Relaxed structures from a DFT study of interstitial O near the interface of Al2O3 on GaN(0001)

They can include metastable forms and reference structures, such as a clean host or a free molecule. Learned potentials proposed many of the starting structures, and made any amorphous part.

A periodic cell (Al104Ga150H8N150O159), relaxed in HSE06:
571
Lattice="11.037 11.47 0 -11.92 11.47 0 -0.3313 -0.3754 23.6772" pbc="T T T"
N -3.619 5.497 0.04
N 0.793 10.086 0.036
N -4.058 16.969 0.046
N 0.352 21.559 0.041
N 2.534 4.008 0.08
N -0.523 4.785 0.116
N -3.177 13.928 0.118
N 8.297 13.924 0.118
N 2.08 15.476 0.08
N -0.966 16.257 0.134
N 0.338 1.688 0.197
N 4.746 6.267 0.165
N -4.518 8.557 0.151
N 6.96 8.554 0.157
N -7.575 9.365 0.187
N 3.897 9.364 0.173
N -5.381 11.645 0.237
N 6.095 11.643 0.235
N -0.108 13.159 0.196
N 4.305 17.736 0.167
N 1.682 7.063 0.255
N -1.438 7.832 0.3
N -2.327 10.892 0.282
N 9.156 10.886 0.294
N 1.241 18.535 0.26
N -1.875 19.303 0.296
Ga -8.932 10.63 0.742
Ga 2.541 10.626 0.737
Ga -6.76 12.957 0.676
Ga 4.712 12.952 0.667
Ga -9.76 13.668 0.701
Ga 1.713 13.665 0.703
Ga -4.563 15.21 0.677
Ga 6.911 15.208 0.669
Ga 3.866 15.941 0.749
Ga -1.003 3.012 0.767
Ga 1.223 5.243 0.796
Ga -1.902 6 0.797
Ga -4.923 6.751 0.767
Ga 3.478 7.576 0.815
Ga 0.34 8.358 0.833
Ga -5.811 9.83 0.826
Ga 5.659 9.828 0.82
Ga -0.514 11.336 0.794
Ga -1.444 14.48 0.777
Ga -7.606 15.944 0.754
Ga 0.783 16.716 0.806
Ga -2.344 17.476 0.808
Ga -5.368 18.221 0.771
Ga 3.04 19.045 0.819
Ga -0.1 19.83 0.839
Ga -0.953 22.81 0.802
Ga -2.797 9.086 0.884
Ga 8.682 9.082 0.889
Ga -3.62 12.202 0.853
Ga 7.856 12.2 0.854
N 2.113 2.208 2.673
N -0.975 2.977 2.72
N 4.307 4.496 2.716
N 1.228 5.266 2.741
N -1.866 6.016 2.75
N -4.95 6.791 2.728
N 6.529 6.791 2.732
N -8.938 10.628 2.708
N 2.539 10.626 2.704
N -0.526 11.378 2.737
N -6.736 12.919 2.666
N 4.741 12.917 2.66
N 1.669 13.678 2.673
N -1.419 14.449 2.726
N -4.525 15.205 2.678
N 6.952 15.203 2.67
N 3.863 15.966 2.711
N 0.785 16.739 2.748
N -0.965 22.849 2.744
N 3.437 7.567 2.753
N 0.353 8.334 2.768
N -2.757 9.095 2.806
N 8.722 9.094 2.811
N -5.832 9.86 2.762
N 5.645 9.858 2.759
N -3.633 12.167 2.779
N 7.847 12.165 2.78
N -2.309 17.491 2.758
N 2.995 19.038 2.756
N -0.088 19.806 2.774
Ga -8.489 12.412 3.344
Ga 2.989 12.41 3.336
Ga -6.281 14.692 3.336
Ga 5.197 14.69 3.326
Ga 0.355 1.703 3.359
Ga 2.549 3.982 3.361
Ga -0.536 4.754 3.385
Ga -3.639 5.502 3.354
Ga 4.762 6.279 3.359
Ga 1.673 7.047 3.39
Ga -1.421 7.805 3.384
Ga -4.524 8.572 3.402
Ga 6.954 8.572 3.404
Ga -7.611 9.362 3.372
Ga 3.867 9.361 3.369
Ga 0.795 10.116 3.397
Ga -2.3 10.888 3.395
Ga 9.181 10.887 3.398
Ga -5.414 11.66 3.366
Ga 6.064 11.659 3.362
Ga -0.089 13.171 3.357
Ga -3.195 13.96 3.37
Ga 8.285 13.961 3.365
Ga 2.107 15.452 3.36
Ga -0.979 16.226 3.39
Ga -4.081 16.975 3.363
Ga 4.321 17.748 3.356
Ga 1.231 18.52 3.397
Ga -1.862 19.278 3.395
Ga 0.356 21.588 3.405
N 0.35 1.697 5.318
N -2.736 2.477 5.321
N 2.541 3.989 5.321
N -0.532 4.753 5.339
N -3.63 5.52 5.307
N 4.759 6.295 5.314
N 1.666 7.046 5.339
N -1.415 7.81 5.334
N -4.513 8.59 5.344
N 6.967 8.591 5.348
N -7.614 9.361 5.324
N 3.867 9.361 5.321
N 0.784 10.11 5.341
N -2.294 10.886 5.342
N 9.189 10.883 5.346
N -5.404 11.656 5.316
N 6.078 11.656 5.313
N -8.497 12.411 5.305
N 2.981 12.411 5.296
N -0.095 13.169 5.314
N -3.181 13.947 5.325
N -6.278 14.701 5.298
N 5.201 14.701 5.287
N 2.098 15.46 5.319
N -0.978 16.226 5.344
N -4.073 16.994 5.316
N 4.317 17.764 5.311
N 1.223 18.518 5.346
N -1.857 19.283 5.346
N 0.345 21.58 5.35
Ga 4.313 4.506 5.931
Ga -4.947 6.797 5.946
Ga -6.736 12.922 5.949
Ga 4.744 12.925 5.936
Ga 6.965 15.212 5.945
Ga 3.874 15.974 5.925
Ga -0.085 -0.078 5.995
Ga 2.105 2.208 5.978
Ga -0.967 2.968 5.976
Ga 1.227 5.266 5.989
Ga -1.867 6.027 5.959
Ga 6.528 6.8 5.955
Ga -8.046 7.572 5.953
Ga 3.432 7.572 5.952
Ga 0.345 8.324 5.981
Ga -2.733 9.094 5.966
Ga 8.745 9.097 5.976
Ga -5.845 9.872 5.955
Ga 5.635 9.873 5.954
Ga -8.933 10.635 5.978
Ga 2.544 10.635 5.967
Ga -0.529 11.391 5.985
Ga -3.632 12.157 5.954
Ga 7.853 12.158 5.95
Ga 1.662 13.677 5.966
Ga -1.412 14.439 5.975
Ga -4.514 15.215 5.951
Ga 0.783 16.736 5.988
Ga -2.311 17.5 5.97
Ga -0.096 19.797 5.992
N 2.098 2.212 7.941
N -0.954 2.957 7.936
N -4.067 3.744 7.895
N 4.31 4.522 7.878
N -1.871 6.025 7.907
N -4.936 6.815 7.89
N 6.537 6.822 7.903
N -8.051 7.579 7.904
N 3.429 7.582 7.902
N 0.348 8.318 7.934
N -2.713 9.095 7.915
N 8.762 9.097 7.929
N -5.848 9.883 7.902
N 5.634 9.887 7.902
N -8.944 10.637 7.929
N 2.533 10.638 7.916
N -0.517 11.386 7.94
N -3.629 12.149 7.905
N 7.863 12.148 7.9
N -6.748 12.927 7.896
N 4.732 12.931 7.88
N 1.654 13.68 7.926
N -1.403 14.432 7.935
N -4.506 15.221 7.9
N 3.871 15.987 7.87
N -2.317 17.501 7.923
N -0.095 19.79 7.947
N 1.221 5.272 7.96
N -11.99 11.382 7.953
N 0.774 16.739 7.961
Ga -2.738 2.462 8.529
Ga -6.707 6.305 8.488
Ga 4.766 6.309 8.5
Ga -4.499 8.618 8.506
Ga 6.977 8.622 8.52
Ga -7.615 9.37 8.542
Ga 3.862 9.374 8.529
Ga -5.407 11.675 8.542
Ga 6.08 11.688 8.518
Ga -3.185 13.931 8.532
Ga -6.285 14.713 8.497
Ga 5.193 14.709 8.5
Ga 2.127 15.456 8.538
Ga 0.353 1.678 8.635
Ga 2.567 3.99 8.557
Ga -0.57 4.756 8.573
Ga -3.632 5.53 8.553
Ga 1.68 7.068 8.579
Ga -1.412 7.791 8.577
Ga -10.686 10.091 8.619
Ga 0.787 10.091 8.6
Ga -2.287 10.886 8.56
Ga 9.197 10.887 8.575
Ga -8.501 12.412 8.59
Ga 2.981 12.413 8.568
Ga -0.092 13.152 8.616
Ga -1.018 16.227 8.576
Ga -4.082 17.007 8.564
Ga 1.237 18.534 8.578
Ga -1.855 19.268 8.59
N -6.688 6.323 10.413
N 4.778 6.333 10.433
N -4.486 8.666 10.436
N -6.285 14.734 10.418
N 5.187 14.725 10.433
N -2.735 2.468 10.463
N 2.598 3.998 10.524
N -0.596 4.752 10.534
N -3.659 5.531 10.513
N -1.407 7.755 10.528
N 6.981 8.68 10.461
N -7.626 9.381 10.486
N 3.855 9.398 10.474
N -2.264 10.895 10.502
N 9.222 10.892 10.525
N -5.427 11.715 10.486
N 6.068 11.746 10.453
N -8.528 12.412 10.548
N 2.961 12.418 10.523
N -3.181 13.938 10.468
N 2.155 15.458 10.5
N -4.117 17.02 10.531
N -1.853 19.237 10.547
N 0.352 1.646 10.637
N 1.713 7.059 10.563
N -10.672 10.027 10.586
N 0.797 10.034 10.56
N -0.094 13.129 10.614
N -1.05 16.229 10.552
N 1.259 18.509 10.565
Ga -4.086 3.722 11.05
Ga 1.22 5.252 11.027
Ga -5.839 9.92 11.05
Ga 5.631 9.973 11.012
Ga 0.778 16.697 11.001
Ga -1.003 2.944 11.132
Ga 4.383 4.556 11.069
Ga -4.951 6.872 11.067
Ga 6.505 6.889 11.093
Ga -7.98 7.588 11.089
Ga 3.5 7.617 11.095
Ga -2.701 9.115 11.073
Ga 8.77 9.121 11.101
Ga -6.759 12.991 11.142
Ga 4.721 12.982 11.138
Ga -1.45 14.413 11.134
Ga -4.531 15.197 11.054
Ga 3.934 16.032 11.06
Ga 2.123 2.239 11.233
Ga -8.937 10.626 11.216
Ga 2.527 10.636 11.186
Ga -3.638 12.149 11.154
Ga 7.848 12.16 11.155
Ga 1.68 13.698 11.199
Ga -1.934 6.018 11.271
Ga 0.336 8.251 11.251
Ga -11.986 11.28 11.299
Ga -0.516 11.295 11.257
Ga -2.392 17.504 11.271
Ga -0.101 19.716 11.257
H -3.593 12.113 12.694
H 7.879 12.12 12.695
O 0.998 5.143 12.83
O -4.856 7.379 12.832
O 5.339 10.194 12.828
O 0.646 16.511 12.833
O 6.548 7.431 12.877
O -7.563 7.473 12.885
O 3.999 7.599 12.909
O -2.396 8.988 12.901
O -6.125 9.967 12.868
O -7.064 13.375 12.906
O -4.598 14.841 12.873
O 6.859 14.814 12.871
O -7.094 16.25 12.92
O 4.302 16.176 12.917
O -2.88 20.435 12.937
O 4.438 13.24 12.966
O 1.819 2.545 13.077
O -1.108 3.014 13.058
O -2.441 6.114 13.123
O 0.214 7.929 13.148
O -8.914 10.84 13.114
O -0.268 10.793 13.058
O 2.534 10.898 13.053
O 1.415 13.954 13.052
O -1.529 14.485 13.075
O -2.914 17.611 13.129
O -0.692 22.174 13.099
O -0.228 19.326 13.171
Al -3.291 7.679 13.663
Al 5.321 8.638 13.71
Al -6.325 14.741 13.744
Al 5.163 14.708 13.748
Al -3.792 19.136 13.695
Al 0.457 3.688 13.766
Al -6.148 8.35 13.806
Al 0.058 15.073 13.782
Al -2.759 2.897 13.877
Al 4.116 6.106 13.855
Al -7.285 10.852 13.919
Al 4.137 11.145 13.896
Al -3.2 14.372 13.879
Al 3.609 17.506 13.917
Al 0.4 17.854 13.941
Al -0.884 9.284 14.005
Al 0.825 6.489 14.056
Al -1.368 20.68 14.069
Al -10.354 11.137 14.328
Al 1.124 11.202 14.263
O 2.511 6.123 14.593
Al -9.176 13.907 14.604
Al 2.359 13.906 14.574
O -3.276 12.803 14.744
O -0.317 5.161 14.777
O 8.211 12.8 14.758
O -0.746 16.718 14.819
O 1.998 17.659 14.753
Al -2.13 5.718 14.917
O -4.511 8.61 14.856
O 6.864 8.609 14.89
O 4.275 9.525 14.924
Al -2.595 17.211 14.903
O -7.212 9.389 14.964
O -6.427 11.928 15.01
O -7.804 14.982 15.009
O 3.684 15.039 15.007
O -6.354 6.817 15.051
O -1.944 7.603 15.071
O 5.129 11.97 15.088
O -0.027 12.32 15.141
O -2.323 19.095 15.098
O 0.386 0.776 15.178
O -2.522 4.006 15.183
O 0.699 9.726 15.178
O 9.402 10.229 15.22
O -2.023 10.259 15.193
O 2.651 12.237 15.169
O -5.274 14.438 15.229
O 6.209 14.45 15.241
O -2.959 15.498 15.173
O 0.249 21.093 15.244
Al -1.773 11.986 15.348
O -8.953 12.25 15.263
O 1.247 3.194 15.41
O 4.817 6.632 15.412
Al 9.677 11.954 15.384
O 0.896 14.656 15.37
Al -4.917 12.625 15.576
Al 6.612 12.667 15.64
O -4.449 17.418 15.616
O -3.906 5.93 15.778
O 0.569 7.242 15.857
Al -3.494 9.626 15.924
Al 7.921 9.627 15.964
Al -4.955 7.318 16.138
Al 6.432 7.293 16.163
Al -4.011 4.207 16.321
Al 2.98 6.499 16.269
Al -4.456 15.689 16.284
Al -0.055 4.875 16.517
O -4.222 11.08 16.528
Al -7.452 12.297 16.498
Al 4.097 12.343 16.537
Al 1.978 17.951 16.503
Al 4.094 9.239 16.623
O 7.268 11.1 16.595
Al 0.163 13.457 16.637
Al -0.616 16.536 16.622
Al 0.596 1.91 16.662
O 1.13 6.22 16.72
Al 0.98 8.943 16.727
Al -7.406 9.143 16.655
Al -7.513 15.373 16.729
Al 3.919 15.43 16.738
O -8.895 8.207 16.832
O 2.692 8.189 16.788
O -1.599 12.911 16.831
O -1.175 1.403 16.867
O -1.543 5.805 16.947
O -2.212 17.296 16.944
O 0.299 17.964 16.88
Al 0.525 20.547 16.893
Al -1.858 7.574 16.977
Al -2.322 19.077 17.026
O 7.946 8.249 17.08
O -3.495 8.284 17.092
O -5.779 12.881 17.191
O -6.154 8.038 17.348
O 5.744 12.942 17.257
O -8.097 13.812 17.32
O 3.378 13.841 17.297
O 3.311 5.163 17.412
O 5.341 8.143 17.374
O -0.709 8.852 17.415
O -5.957 15.962 17.391
O 5.486 15.964 17.399
O 2.793 16.68 17.41
O -1.166 20.361 17.438
O -7.512 10.735 17.455
O 3.989 10.792 17.479
O -0.465 15.03 17.507
O -0.037 3.491 17.572
O -2.927 3.83 17.775
O -3.404 15.288 17.768
Al -2.366 13.919 18.023
Al -1.879 2.462 18.061
Al -4.769 11.813 18.053
Al 6.724 11.848 18.117
O -10.43 12.811 18.111
O 1.07 12.859 18.088
O 1.531 9.795 18.395
O -9.934 9.831 18.478
Al -2.373 5.347 18.699
O -3.425 12.635 18.743
Al -2.861 16.821 18.699
O 8.067 12.672 18.797
O -1.793 7.151 18.988
Al -8.575 13.799 19.018
Al 2.849 13.79 18.985
O -2.229 18.681 18.996
Al -6.41 7.672 19.066
Al 5.055 7.713 19.076
Al -1.178 9.332 19.059
Al 1.104 11.409 19.133
Al -1.654 20.763 19.125
O -5.564 10.773 19.233
Al -10.39 11.428 19.213
Al -6.025 16.125 19.212
Al 5.456 16.1 19.224
O 2.142 3.667 19.348
Al 2.921 5.328 19.32
O 5.908 10.804 19.277
O -0.626 11.038 19.263
O 1.681 15.145 19.349
O -1.074 22.468 19.34
Al 0.323 3.445 19.433
O -6.833 6.006 19.425
O 4.648 6.035 19.408
O 1.629 6.638 19.4
O -7.738 8.804 19.425
O 3.726 8.83 19.449
O -2.776 10.11 19.371
O 8.676 10.114 19.362
Al -7.384 10.641 19.354
Al 4.091 10.659 19.375
Al -0.143 14.942 19.387
O -1.215 16.432 19.442
Al 2.486 16.783 19.377
O -0.895 2.169 19.547
O -0.767 4.922 19.526
O -1.367 13.668 19.498
O 1.227 18.105 19.456
Al 1.911 8.447 19.61
O -8.519 12.066 19.606
O 2.933 12.063 19.588
O -3.928 5.183 19.71
Al -2.057 11.967 19.677
Al 9.425 11.96 19.705
O 4.354 14.74 19.688
O -7.09 14.751 19.689
O -4.377 16.674 19.715
Al 1.495 19.906 19.656
Al -0.222 6.659 19.839
Al -0.645 18.13 19.818
O -4.987 8.09 19.942
Al -4.352 9.673 19.859
Al 7.11 9.691 19.885
O 6.486 8.104 19.953
O 0.08 8.502 20.07
O -0.336 19.956 20.087
O -10.331 11.179 21.14
O 1.13 11.161 21.11
O 0.553 3.61 21.335
O 3.042 5.147 21.28
O -7.498 10.614 21.322
O 3.96 10.627 21.329
O 0.088 15.099 21.312
O 2.603 16.598 21.303
O 2.016 8.626 21.448
O -2.597 12.099 21.41
O 8.872 12.088 21.431
O -5.181 13.569 21.36
O 6.285 13.561 21.357
O -9.444 8.644 21.473
O 2.942 13.745 21.544
O -8.507 13.757 21.539
O 5.364 16.242 21.526
O -6.114 16.256 21.533
O -2.517 3.847 21.596
Al -3.872 5.125 21.645
O -0.696 6.327 21.579
O -4.234 9.753 21.63
Al -6.669 14.421 21.571
Al 4.79 14.408 21.563
O -2.956 15.328 21.594
O -1.149 17.782 21.558
O -3.461 6.918 21.731
O -6.652 7.639 21.746
O 4.821 7.645 21.747
O 7.243 9.753 21.651
Al -8.749 11.921 21.673
Al 2.693 11.917 21.67
Al -4.316 16.603 21.66
O -3.904 18.392 21.734
O -1.893 20.728 21.749
O -1.45 9.261 21.767
Al 0.466 9.58 21.757
Al 0.034 21.06 21.77
Al 2.251 3.652 21.867
Al -0.87 4.518 21.898
Al -4.849 8.067 21.889
Al 6.624 8.067 21.898
Al -3.568 13.604 21.909
Al 7.899 13.599 21.908
Al 1.787 15.11 21.867
Al -1.315 15.989 21.931
Al 4.469 5.901 21.977
Al -7.818 8.999 22.009
Al 3.639 8.998 21.988
Al 4.036 17.362 21.981
Al -2.714 10.474 22.139
Al -2.295 18.993 22.149
Al -1.857 7.529 22.154
Al 8.764 10.469 22.155
H -0.015 1.294 22.856
H 1.344 6.718 22.915
H -5.677 11.238 22.895
H 5.801 11.238 22.893
H -0.464 12.766 22.855
H 0.905 18.187 22.919
N -8.825 11.985 23.65
N 2.641 11.982 23.65
N -6.659 14.34 23.656
N 4.81 14.336 23.65
